formula  space group  functional  remark  result
CaMgCoSnS4  Cmc21  DFT-r2SCAN  -  mean atomic volume 20.9 Å^3/atom
Zn6Hg2RuNiY2  R3m, No. 160  DFT-r2SCAN  -  mean atomic volume 16.6 Å^3/atom
Ruddlesden-Popper HfSr2O4  I4/mmm, No. 139  PBE0  -  formation energy from the elements -3.26 eV per atom
MnFe  Pm-3m  DFT-r2SCAN  -  volumetric mass density 7.26 g/cm^3; energy of cohesion 3.81 eV per atom; density of states at the Fermi level 0.521 per eV per atom
Mg2MoO4  Fd-3m  r²SCAN, quasi-harmonic to first order  -  r2SCAN-calculated average linear thermal expansivity at room temperature 5.1 ppm/K; r²SCAN mean coefficient of linear thermal expansion (CLTE) between 300 and 1000 K 6.8 ppm/K; mode-averaged Grüneisen parameter at room temperature calculated with the r²SCAN functional 0.85; r2SCAN thermal pressure coefficient at room temperature 2.42 MPa/K
Cr2SnTe5  P3  r²SCAN+rVV10  the magnetic order is undecided  total magnetic moment per atom 0.69 Bohr magnetons per atom
CuB2O4  I41/amd  r²SCAN+U  -  site magnetic moment (max.) 0.70 μ_B; volume magnetization μ0M 0.00 T; energy advantage of parallel spin alignment over the best alternative arrangement -55 meV per magnetic atom
WIr2Be9  Pmmn  DFT-r2SCAN  -  total magnetic moment per atom 0.00 Bohr magnetons per atom
Zn2La2BN3  Pmma, No. 51  DFT-r2SCAN  -  volumetric mass density 5.92 g/cm^3; E_compound − E_competing phases 241 meV per atom; energy of cohesion 4.88 eV per atom; density of states at the Fermi level 0.19 per eV per atom
Ti5Na2Se8  C2/m, No. 12  DFT-r2SCAN  -  bulk modulus B 60 GPa
Sn2ZnV2  P4/nmm, No. 129  DFT-r2SCAN  -  mean atomic volume 18.8 Å^3/atom
SrCuIn5  I-4m2  DFT-r2SCAN  -  theoretical band-gap energy 0.00 eV